Computed values

| Formula | Space group | System | Method | Remark | Result |
|---|---|---|---|---|---|
| O-site F dopant in a-Ga2O3 | - | O site, d(Ga–O) = 1.81, 1.89, 1.90 Å in the defect-free cell | DD-PBE0 | a learned potential made the glass; not checked against measurements; one site in one model; the ion has left its site, so it's more like an interstitial near a neutral vacancy | transition level ε(+1/-1) measured down from the CBM 0.72 eV |
| GaN (wurtzite), Mg content 16.7% and Si content 16.7% of cation sites | - | fully relaxed Ga32Mg8Si8N48 supercell, one special quasi-random structure | r2SCAN | not checked against measurements | a 3.171 angstrom; unit-cell parameter c 5.135 angstrom |
| an isolated pair of neutral Li and K atoms | - | lowest electronic state found, relative to the separate atoms | scalar-relativistic ωB97M-V | not checked against measurements | interaction energy at a separation of 0.6 Å 117.3 eV; interaction energy at a separation of 0.7 Å 78.81 eV; interaction energy at a separation of 0.8 Å 54.76 eV; interaction energy at a separation of 0.9 Å 38.06 eV; interaction energy at a separation of 1 Å 26.18 eV; interaction energy at a separation of 1.1 Å 17.92 eV |
| substitutional S on the Sc site at the Al3Sc(111)/Ti(0001) coincidence interface | - | one impurity atom per 0.87 nm², near-coincidence match of 1:4 surface cells, in-plane rotation 0°, misfit accommodated by straining the titanium -1.6% and -1.6% | r2SCAN | not checked against measurements; an idealized interface, with no sites tried inside the Ti; the conductor would break within itself first | free-surface segregation energy from a substitutional site in bulk Al3Sc (negative if bound) (solute on the Ti fracture surface) -3.62 eV |
| polar o-Hf0.5Zr0.5O2 with 12.5% of the cations replaced by Y and 3.12% of the O sites left vacant as compensation | - | Hf14Zr14Y4O62 SQS (one configuration), (001) film, in-plane strain 0% biaxial, single domain, long axis labelled 1, polarization axis labelled 3 with its sense taken from the fluorite parent | PBEsol | not checked against measurements | piezoelectric constant e33 -0.65 C m⁻²; piezoelectric constant e31 0.15 C m⁻²; piezoelectric constant e32 -1.01 C m⁻²; piezoelectric constant e15 0.24 C m⁻²; piezoelectric constant e24 0.74 C m⁻² |
| a free-standing (100) film of 2 cation layers cut from polar orthorhombic (Pca21) ZrO2 | - | polar axis c, in-plane lattice relaxed, with areas as cut, bare | r²SCAN+rVV10 | not checked against measurements; the film left that phase as it relaxed, and what it became depends on the search; the k-mesh can miss a band edge | ionization energy averaged over both surfaces 8.59 eV; EA (average of both surfaces) 3.51 eV; computed band gap E_g (counting any surface states) 5.08 eV |
| H at the Σ17 (410)[001] symmetric tilt grain boundary in fcc Cu | - | most stable interstitial site, one solute atom per 0.79 nm² | r2SCAN | this method missed its lab check | E_seg relative to an interstitial site in bulk Cu (negative if bound) -0.27 eV |
| W replacing Ga, plus added H, near the interface of an amorphous Al2O3 layer on amorphous InGa3Zn2O8 | - | depth in a-InGa3Zn2O8 = 0.6 Å, relative to interface 1 | HISS | one site in one model; includes a wider rearrangement of the stack; the passivant doesn't stay bonded at the defect; an unsure charge correction; not checked against measurements | E_bind of H (isolated-atom reference, positive = stable against loss of the atom), E_F at the amorphous InGa3Zn2O8 VBM 8.13 eV; dissociation energy for release of a free H atom, E_F at midgap of a-InGa3Zn2O8 6.23 eV; hydrogen binding energy (positive when bound, relative to the free atom) for E_F at the bottom of the conduction band of amorphous InGa3Zn2O8 4.32 eV |
| CsCl-type RuAl(110) / 4 atomic planes of Mo2N (fcc metal with ordered N in half of its octahedral holes)(001) / CsCl-type RuAl(110) junction | - | bottom-to-top order, 7:5:7 commensurate interface supercell (surface cells per layer), max. strain 1.2%, layer-to-layer twist of close-packed rows 9°, then 9° | PBEsol + Landauer transport | the same calculation in r2SCAN missed its lab check on sharp joins of pure metals; an idealized interface | resistance-area product 3.43 fΩ m²; mean electron reflectivity 82.4 %; Landauer conductance divided by cross-sectional area 0.2404 ×10¹⁵ S/m² |
| an isolated pair of neutral Fe and Pd atoms | - | lowest electronic state found, positive if the Pd end is positive | scalar-relativistic r²SCAN | - | permanent dipole moment (PDM) at R = 0.7 Å -0.55 D; permanent dipole moment (PDM) at R = 0.8 Å -0.66 D; permanent dipole moment (PDM) at R = 0.9 Å -0.67 D; permanent dipole moment (PDM) at R = 1 Å -0.40 D; permanent dipole moment (PDM) at R = 1.1 Å 0.28 D; permanent dipole moment (PDM) at R = 1.2 Å 0.41 D |
| first-order saddle point on the gas-phase protolysis pathway from TiF4 + N2H4 to Ti(NH2NH)F3 + HF | - | singlet pathway | ωB97X-D3(BJ) | - | imag. freq. (abs. value) 150 cm-1; Hirshfeld charge of the first reactant fragment -0.26 e |
| loss of one N(CH3)2 ligand from Al(N(CH3)2)3Cl* to form Al(N(CH3)2)2Cl* + N(CH3)2* on the aluminum/rhodium-terminated RhAl(110) facet | - | - | r²SCAN+rVV10//rev-vdW-DF2 | the same calculation in rev-vdW-DF2 missed its lab check; the barrier may be too low, as DFT didn't follow the whole path | transition-state energy relative to the adsorbed reactant 0.70 eV |
| 2H-moly disulfide | #194 | Bi(Mo) | DD-RSH-CAM | - | distance between Bi and its nearest neighbor S in the 0 charge state 2.58 angstrom; displacement of Bi from the lattice site in charge state 0 0.08 angstrom; distance between Bi and its nearest neighbor S in the -1 charge state 2.59 angstrom; displacement of Bi from the lattice site in charge state -1 0.09 angstrom; distance between Bi and its nearest neighbor S in the -2 charge state 2.62 angstrom; displacement of Bi from the lattice site in charge state -2 0.03 angstrom |
| clean m-HfO2(-111) | - | surface O atom (bonded to 3 Hf; 1.0 Å below the surface's top heavy atom; one of 6 alike) | r²SCAN on r²SCAN+rVV10 geometries | - | Q_Bader of O (ground state) -1.31 e; final-state partial charge on O from Bader analysis, including the charge of the core hole -0.79 e; peak-to-peak variation of the initial-state oxygen 1s shift among like atoms 0.24 eV |
| dissociative attachment process e + SbBr3 → Br + SbBr2⁻ in the gas phase | - | - | CCSD(T)//ωB97X-D3(BJ) | not checked against measurements; a ground state's spin is unsure | 0 K thermochemical limit for the reaction 0.72 eV |
| Si-H scission by HF2⁻ (aq., Si(GeH3)(SiH3)2-H cluster for SiGe) | - | adduct-free direct pathway, 1 M etchant, 3 added explicit waters | ωB97M-V/C-PCM//B3LYP-D4 | this method missed its lab check | activation free energy at 25 °C (largest rise from the reactants or any earlier minimum) 97.9 kJ/mol; log10 of the pseudo-first-order Eyring rate constant per bond in s⁻¹ at 25 °C and 1 mol/L etchant -4.4 |
| bare β-Si3N4(10-10) | - | surface N atom (bonded to 3 Si; 2.0 Å below the adsorbate-free surface's top heavy atom; N-Si 1.73 to 1.77 Å) beside reacted HfCl4 (split into Cl2Hf (on N and Si) and 2 × Cl (on Si)), coverage 0.76 per nm² | PBEsol ΔSCF on r²SCAN+rVV10 geometries | its lab check passed, but had no case like this; other products may be lower | nitrogen 1s ionisation energy referred to the adsorbate-free surface's vacuum level after calibration against a single measured line 403.69 eV; ΔBE(N 1s) vs. the substrate peak 0.03 eV |
| interstitial In atom in amorphous hydrogenated silicon nitride, a-SiN:H, containing 20 at.% H | - | q = +3, ensemble mean over amorphous models, lowest-energy site in each | r2SCAN | the glass is a bond-switching model; the guest binds to a flaw of the glass in some cells | q_Bader(In) 1.70 e; total magnetisation 0 μB |
| hydroxylated wurtzite ZnO(0001) with a bridging OH density of 5.6 × 10¹⁴ cm⁻² | - | Zr atom (in C6H18N3Zr; bonded to 3 N, and to 2 O of the surface) of the adsorbed product of the step O-H* + Zr(NMe2)4 → O-Zr(NMe2)3* + HNMe2, coverage = 0.92/nm2 | PBEsol ΔSCF on r²SCAN+rVV10 geometries | not checked against measurements; the slab has an unscreened polarization field; the product may have lower forms; less sure for a transition metal in a compound | core-level Zr 3d5/2 binding-energy shift (relative to Zr bonded to 4 N in gaseous Zr(NMe2)4) -1.42 eV |
| otherwise H-covered Si(110) | - | reaction F* + H* → HF(g) (recombinative desorption) at two bonded surface atoms (Ge-F and Ge-H), 1.25 nm² cell | RPBE//r²SCAN+rVV10 | r2SCAN+rVV10 missed its lab check on barriers | reaction barrier 1.98 eV; reverse reaction barrier relative to the adsorbed product state 0.66 eV |
| vacant O site near the amorphous SiO2/monolayer MoS2 interface | - | 2.5 Å into the amorphous SiO2 from interface 1, total charge 0, reaction: Si-Si + H2O → Si-OH + H-Si | HISS + transition-state theory with a kT/h prefactor | one path at one site in one model; the reactants have a lower arrangement; not checked against measurements | log10 k_f (k_f in s⁻¹, ZPE-corrected) at 125 °C 0.1; log10 k_f (k_f in s⁻¹, ZPE-corrected) at 400 °C 5.6 |
| gallium mononitride | #186 | (0001) I2 intrinsic stacking fault, 2% in-plane biaxial tension (strain) | LDA on r²SCAN geometries | - | electron potential-energy step across the fault, towards the cation face -0.241 eV |
| gas-phase oxygen atom transfer reaction Co(CO)3 + N2O → CoO(CO)3 + N2 | - | - | transition-state theory with Eckart tunneling on PBE0-D3(BJ)//ωB97X-D3(BJ) | the same calculation in ωB97M-V missed its lab check on rates; spin-contaminated; needs a change of spin, so may be far slower | log10 of the high-pressure limiting rate coefficient in cm³ molecule⁻¹ s⁻¹ for the doublet channel at 100 °C -26.1; log10 of the high-pressure limiting rate coefficient in cm³ molecule⁻¹ s⁻¹ for the doublet channel at 200 °C -23.2; log10 of the high-pressure limiting rate coefficient in cm³ molecule⁻¹ s⁻¹ for the doublet channel at 300 °C -21.3; log10 of the high-pressure limiting rate coefficient in cm³ molecule⁻¹ s⁻¹ for the doublet channel at 400 °C -20.0 |
| gas-phase dissociative electron attachment e⁻ + BCl2(OSiMe3) → BCl(OSiMe3)⁻ (as loosely held pieces) + Cl | - | - | B2GP-PLYP-D3(BJ)//ωB97X-D3(BJ) | not checked against measurements | 0 K thermochemical limit for the reaction 3.93 eV |
| amorphous Ga-Zn-O with Ga:Zn = 1:5 | - | O atom (bonded to 4 Zn; to 3 Zn without the defect; 2.79 Å from the defect) at an O vacancy holding two H (charge 0; as two H on metals; the missing O was bonded to 2 Ga and 1 Zn; nearest metals Ga at 1.7 Å, Zn at 1.9 Å, Ga at 2.9 Å, Zn at 3.4 Å and Zn at 3.6 Å) | LAK on r²SCAN geometries | such values missed their lab check; a learned potential made the glass; includes a lasting rearrangement of the glass | electric quadrupole coupling constant C_Q of the O-17 nucleus 2.65 MHz |
| adsorbate-free Ir (111) facet | - | surface Ir atom (bonded to 9 Ir, and to Cl of the adsorbate; level with the adsorbate-free surface's top heavy atom; one of 6 alike) beside reacted SOCl2 (split into OS (on Ir) and 2 × Cl (on Ir)), coverage = 0.98/nm2 | r²SCAN on r²SCAN+rVV10 geometries | other products may be lower | Q_Bader of Ir (ground state) 0.06 e; final-state partial charge on Ir from Bader analysis, including the charge of the core hole -0.10 e; peak-to-peak variation of the initial-state iridium 4f7/2 shift among like atoms 0.12 eV |
| neutral Co atom interacting with a neutral Zr atom in vacuum | - | zero of energy at infinitely separated atoms, lowest electronic state obtained | scalar-relativistic CCSD(T) | not checked against measurements; less sure, as one determinant describes the pair poorly | interaction energy at a separation of 1 Å 96.80 eV; interaction energy at a separation of 1.1 Å 56.42 eV; interaction energy at a separation of 1.2 Å 32.08 eV; interaction energy at a separation of 1.8 Å -1.795 eV |
| V_O + 2 F near the a-HfO2/a-InGa3Zn2O8 interface | - | depth in a-HfO2 = 2.0 Å, relative to interface 1 | HISS | one site in one model; includes a wider rearrangement of the stack; a lower structure may be missing; not checked against measurements | passivation reaction energy at the midgap Fermi level of amorphous InGa3Zn2O8, chemical potential set by F2 molecules (negative if exothermic) -4.17 eV; passivation reaction energy ΔE (reactants 2 HF, product H2, negative if exothermic), E_F at amorphous InGa3Zn2O8 midgap 1.92 eV |
| Nb5P3 | Pnma | - | RPBE//rev-vdW-DF2 | not checked against measurements | harmonic Gibbs free energy of formation at 200 °C from solid Nb and black phosphorus -0.868 eV per atom; harmonic Gibbs free energy of formation at 300 °C from solid Nb and black phosphorus -0.861 eV per atom; harmonic Gibbs free energy of formation at 400 °C from solid Nb and black phosphorus -0.855 eV per atom |
| gas-phase abstraction Ru(dmbd)(CO)3 + Cl → Ru(CH3C(CH2)C(CH2)CH2)(CO)3 + HCl | - | dmbd: 2,3-dimethylbutadiene | PBE0-D3(BJ)//ωB97X-D3(BJ) | the same calculation in ωB97M-V missed its lab check on transition metals' reaction enthalpies | ΔH_rxn at 298 K -47.2 kJ/mol |
| gas-phase dissociative electron attachment e⁻ + BHMeCl → BHCl + CH3⁻ | - | - | ωB97M-V//ωB97X-D3(BJ) | not checked against measurements | 0 K thermochemical limit for the reaction 4.53 eV |
| polar o-Hf0.75Zr0.25O2 with 6.25% of the cations replaced by La and 1.56% of the O sites left vacant as compensation | - | fully relaxed (zero stress), one Hf23Zr7La2O63 SQS realization, single ferroelectric domain, Voigt axes 1 ∥ long lattice vector and 3 ∥ P counted from fluorite | r²SCAN+rVV10 | not checked against measurements | stiffness tensor element c44 90 GPa; stiffness tensor element c55 84 GPa; stiffness tensor element c66 117 GPa |